At the DFT-r2SCAN level, SrP₅ [P2₁] shows a mean net atomic charge of Sr from Bader analysis of 1.49 e and a mean net atomic charge of P from Bader analysis of -0.30 e. According to DFT-r2SCAN, Ba₄PdCu₃ [Pmm2] has a K0 of 18 GPa.